Calculations on Eu replacing Al (EuAl) in melt-quenched amorphous Al2O3 (averaged over sites) with HSE06 (remark: this method failed its lab check; a learned potential made the glass; the carrier often lies away from the defect) yield a transition level above valence band (+1/0) of 0.73 eV and a transition level below conduction band (+1/0) of 4.73 eV.

Calculations on a-ZrCu (atomic ratio Zr:Cu = 64:36) with r²SCAN (remark: a learned potential made the glass; not converged) yield a thermopower at 300 K of 2.7 μV/K.